Hf2Au3 (I4/mmm) was studied in DFT-PBEsol, where its lowest optical phonon at the zone centre (negative if imaginary) equals 47.19 cm⁻¹.
Within PET-OMat-S (machine-learned potential), LaIrAs2 (R-3m) is found to have a lowest optical phonon at the zone centre (negative if imaginary) of 93.50 cm⁻¹.
Ni6SnTeSe (I4mm) was studied in DFT-PBEsol, where its lowest optical phonon at the zone centre (negative if imaginary) equals 74.81 cm⁻¹.
Within MEAM (force field), Co8Pt3 (C2/m) is found to have a lowest optical phonon at the zone centre (negative if imaginary) of 74.82 cm⁻¹.
La4InTe3 (I4/mmm) was studied in DFT-PBEsol, where its lowest optical phonon at the zone centre (negative if imaginary) equals 52.24 cm⁻¹.
Within PET-MAD-S 1.6+D3(BJ) (machine-learned potential), ordered W0.4Mo0.6S0.4Se1.6 (Cm) is found to have a lowest optical phonon at the zone centre (negative if imaginary) of 49.51 cm⁻¹.
Rh2In5 (C2/m) was studied in PET-OMat-S (machine-learned potential), where its lowest optical phonon at the zone centre (negative if imaginary) equals 63.44 cm⁻¹.
MgY4Te5 (I4/m) was studied in DFT-PBEsol, where its lowest optical phonon at the zone centre (negative if imaginary) equals 16.26 cm⁻¹.
YHfIr2 (P4/mmm) was studied in vdW-DF2, where its lowest optical phonon at the zone centre (negative if imaginary) equals 68.58 cm⁻¹.
Within PET-MAD-S 1.6 (machine-learned potential), Ta4Ga2N (Pbam) is found to have a lowest optical phonon at the zone centre (negative if imaginary) of 42.05 cm⁻¹.
ScZr5N6 (C2/m) was studied in DFT-PBEsol, where its lowest optical phonon at the zone centre (negative if imaginary) equals 161.5 cm⁻¹.
Within PET-OMat-S (machine-learned potential), TiCoAl (P-62m) is found to have a lowest optical phonon at the zone centre (negative if imaginary) of 133.9 cm⁻¹.
Ca3FeN3 (Cmcm) was studied in PET-OMat-S (machine-learned potential), where its lowest optical phonon at the zone centre (negative if imaginary) equals 96.94 cm⁻¹.
Within DFT-PBEsol, ordered AlAs0.4Sb0.6 (Cm) is found to have a lowest optical phonon at the zone centre (negative if imaginary) of 56.50 cm⁻¹.
Within PET-OMat-S (machine-learned potential), Sr2InSn (Fm-3m) is found to have a lowest optical phonon at the zone centre (negative if imaginary) of 75.47 cm⁻¹.
Within DFT-PBEsol, LaSeO3F (P-1) is found to have a lowest optical phonon at the zone centre (negative if imaginary) of 36.43 cm⁻¹.
ordered Mg0.4Cd0.2Zn0.4Se (Imm2) was studied in MACE-MPA-0 (machine-learned potential), where its lowest optical phonon at the zone centre (negative if imaginary) equals 41.83 cm⁻¹.
Within DFT-PBEsol, Ag5Cu4 (P-3m1) is found to have a lowest optical phonon at the zone centre (negative if imaginary) of 30.22 cm⁻¹.
Within PET-OMat-S (machine-learned potential), La2CrGa6 (Fm-3m) (remark: not the ground state) is found to have a lowest optical phonon at the zone centre (negative if imaginary) of 73.70 cm⁻¹.
Within DFT-PBEsol, In5Sn (R32) is found to have a lowest optical phonon at the zone centre (negative if imaginary) of 36.33 cm⁻¹.
Ti3Ir (Immm) was studied in PET-OMat-S (machine-learned potential), where its lowest optical phonon at the zone centre (negative if imaginary) equals 136.9 cm⁻¹.
Within PET-OMat-S (machine-learned potential), Co4ZnGa3 (R-3m) is found to have a lowest optical phonon at the zone centre (negative if imaginary) of 123.9 cm⁻¹.
Within PET-OMAD-S (machine-learned potential), MgRh4Ge6 (I-42m) is found to have a lowest optical phonon at the zone centre (negative if imaginary) of 84.09 cm⁻¹.
YFe2GeP (I4mm) was studied in DFT-r2SCAN, where its lowest optical phonon at the zone centre (negative if imaginary) equals 160.9 cm⁻¹.